DFT results

When a two-atom system of uncharged Al and Rb in free space (state: lowest found, energy reference: free atoms) is calculated with scalar-relativistic r2SCAN (remark: not checked against measurements), the E_int at R = 0.2 Å is 9110.1 eV, the E_int at R = 0.25 Å is 5677.9 eV, the E_int at R = 0.3 Å is 3698.5 eV, the E_int at R = 0.35 Å is 2525.2 eV, the E_int at R = 0.4 Å is 1802.8 eV and the E_int at R = 0.45 Å is 1334.6 eV.

We ran scalar-relativistic PBE0 on a two-atom system of uncharged Ne and Hf in free space (state: lowest found, energy reference: free atoms) (remark: not checked against measurements) and found that its E_int at R = 0.6 Å is 570.0 eV and its E_int at R = 0.7 Å is 322.4 eV.

When a two-atom system of uncharged Al and Zn in free space (state: lowest found, energy reference: free atoms) is calculated with scalar-relativistic r2SCAN (remark: not checked against measurements), the E_int at R = 1.8 Å is 2.426 eV, the E_int at R = 2 Å is 0.689 eV, the E_int at R = 2.2 Å is -0.117 eV and the E_int at R = 2.4 Å is -0.432 eV.

We ran scalar-relativistic Hartree-Fock on a two-atom system of uncharged Ar and K in free space (state: lowest found, energy reference: free atoms) (remark: not checked against measurements) and found that its E_int at R = 0.45 Å is 1078.0 eV, its E_int at R = 0.5 Å is 819.0 eV, its E_int at R = 0.6 Å is 507.3 eV, its E_int at R = 0.7 Å is 336.6 eV, its E_int at R = 0.8 Å is 224.5 eV and its E_int at R = 0.9 Å is 148.0 eV.

When a two-atom system of uncharged Be and W in free space (state: lowest found, energy reference: free atoms) is calculated with scalar-relativistic MP2 (remark: not checked against measurements; lacks spin-orbit coupling, which matters here), the E_int at R = 2.2 Å is -1.170 eV.

We ran scalar-relativistic ωB97M-V on a two-atom system of uncharged Ti and Fe in free space (state: lowest found, energy reference: free atoms) (remark: not checked against measurements) and found that its E_int at R = 0.5 Å is 1047.3 eV, its E_int at R = 0.6 Å is 530.0 eV, its E_int at R = 0.7 Å is 278.1 eV, its E_int at R = 0.8 Å is 152.9 eV, its E_int at R = 0.9 Å is 86.81 eV and its E_int at R = 1 Å is 49.19 eV.

We ran scalar-relativistic PBE0 on a two-atom system of uncharged Mg and Kr in free space (state: lowest found, energy reference: free atoms) (remark: not checked against measurements) and found that its E_int at R = 0.2 Å is 8257.1 eV, its E_int at R = 0.25 Å is 5178.1 eV, its E_int at R = 0.3 Å is 3386.6 eV, its E_int at R = 0.35 Å is 2304.4 eV, its E_int at R = 0.4 Å is 1632.1 eV and its E_int at R = 0.45 Å is 1199.3 eV.

We ran scalar-relativistic r2SCAN on an isolated pair of neutral Zn and Xe atoms (lowest electronic state found, relative to the separate atoms) (remark: not checked against measurements) and found that its E_int at R = 2.2 Å is 2.620 eV, its E_int at R = 2.4 Å is 1.503 eV, its E_int at R = 2.6 Å is 0.872 eV, its E_int at R = 2.8 Å is 0.503 eV, its E_int at R = 3 Å is 0.285 eV and its E_int at R = 3.25 Å is 0.133 eV.

We ran scalar-relativistic r2SCAN on an isolated pair of neutral Tc and Hg atoms (lowest electronic state found, relative to the separate atoms) (remark: not checked against measurements) and found that its E_int at R = 0.4 Å is 7819.7 eV, its E_int at R = 0.45 Å is 5446.7 eV, its E_int at R = 0.5 Å is 3888.4 eV, its E_int at R = 0.6 Å is 2136.3 eV, its E_int at R = 0.7 Å is 1241.1 eV and its E_int at R = 0.8 Å is 732.7 eV.

When an isolated pair of neutral H and Ti atoms (lowest electronic state found, relative to the separate atoms) is calculated with scalar-relativistic LDA (remark: not checked against measurements), the E_int at R = 1.2 Å is -0.319 eV, the E_int at R = 1.3 Å is -1.490 eV and the E_int at R = 1.4 Å is -2.246 eV.

When a two-atom system of uncharged Tc and Te in free space (state: lowest found, energy reference: free atoms) is calculated with scalar-relativistic MP2 (remark: not checked against measurements), the E_int at R = 0.35 Å is 8631.3 eV, the E_int at R = 0.4 Å is 5940.7 eV, the E_int at R = 0.45 Å is 4279.8 eV, the E_int at R = 0.5 Å is 3185.0 eV, the E_int at R = 0.6 Å is 1826.5 eV and the E_int at R = 0.7 Å is 1051.7 eV.

We ran scalar-relativistic PBE0 on an isolated pair of neutral Li and Nb atoms (lowest electronic state found, relative to the separate atoms) (remark: not checked against measurements) and found that its E_int at R = 0.1 Å is 8466.2 eV, its E_int at R = 0.125 Å is 5850.0 eV, its E_int at R = 0.15 Å is 4231.8 eV, its E_int at R = 0.2 Å is 2460.6 eV, its E_int at R = 0.25 Å is 1593.7 eV and its E_int at R = 0.3 Å is 1101.5 eV.

We ran scalar-relativistic Hartree-Fock on a two-atom system of uncharged Cl and Ti in free space (state: lowest found, energy reference: free atoms) (remark: not checked against measurements) and found that its E_int at R = 1.8 Å is 0.146 eV and its E_int at R = 2 Å is -2.435 eV.

We ran scalar-relativistic r2SCAN on a two-atom system of uncharged K and Pt in free space (state: lowest found, energy reference: free atoms) (remark: not checked against measurements) and found that its E_int at R = 0.7 Å is 657.6 eV, its E_int at R = 0.8 Å is 388.4 eV and its E_int at R = 0.9 Å is 234.0 eV.

We ran scalar-relativistic LDA on an isolated pair of neutral F and Y atoms (lowest electronic state found, relative to the separate atoms) (remark: not checked against measurements) and found that its E_int at R = 1.6 Å is -6.284 eV.

When a two-atom system of uncharged N and Ge in free space (state: lowest found, energy reference: free atoms) is calculated with scalar-relativistic r2SCAN (remark: not checked against measurements), the E_int at R = 1.5 Å is -3.057 eV.